Calculated properties

formula  space group  method  result
Co₅AlCu  I4mm  HSE06  total magnetic moment per atom 1.26 Bohr magnetons per atom
Zn₃STe₂  C222  r²SCAN  E_f -0.48 eV atom⁻¹